r²SCAN+rVV10 gives ZrCl$_4$(ads) on clean Nb(110) (coverage 0.81 per nm², intact) (remark: partly dissociated, with a bond stretched by over 18%) a surface preparation energy (distortion to the adsorption geometry) of 0.90 eV, an adsorbate deformation energy of 5.41 eV, an interaction term of the adsorption energy, with adsorbate and surface in their deformed geometries of -10.44 eV, a nonlocal dispersion contribution to the adsorption energy of -0.79 eV, a ΔZPVE upon adsorption of 0.01 eV and a highest harmonic wavenumber of the adsorbate of 252 1/cm.
r²SCAN+rVV10 gives dicobalt hexacarbonyl tert-butylacetylene adsorbed on Si(100)-(2×1), with one F on each dimer atom (coverage 0.42 per nm², intact) a surface preparation energy (distortion to the adsorption geometry) of 0.06 eV, an adsorbate deformation energy of 0.03 eV, an interaction term of the adsorption energy, with adsorbate and surface in their deformed geometries of -0.94 eV and a nonlocal dispersion contribution to the adsorption energy of -0.56 eV.
r²SCAN+rVV10 gives NH$_2$ on pristine cubic (zinc-blende) ZnS(110) (coverage 0.82 per nm², intact) a surface preparation energy (distortion to the adsorption geometry) of 0.29 eV, an adsorbate deformation energy of 0.03 eV, an interaction term of the adsorption energy, with adsorbate and surface in their deformed geometries of -1.52 eV, a nonlocal dispersion contribution to the adsorption energy of -0.12 eV, a ΔZPVE upon adsorption of 0.12 eV and a highest harmonic wavenumber of the adsorbate of 3520 1/cm.
r²SCAN+rVV10 gives SiF$_4$ on the unpassivated, Ti-terminated (111) surface of TiN (coverage 1.08 per nm², intact) (remark: the slab's magnetism is unchecked; the slab's magnetism is probably much exaggerated; at best metastable, as a reacted form is lower in r2SCAN+rVV10) a surface preparation energy (distortion to the adsorption geometry) of 0.08 eV, an adsorbate deformation energy of 3.79 eV, an interaction term of the adsorption energy, with adsorbate and surface in their deformed geometries of -5.36 eV, a nonlocal dispersion contribution to the adsorption energy of -0.31 eV, a ΔZPVE upon adsorption of -0.03 eV and a highest harmonic wavenumber of the adsorbate of 920 1/cm.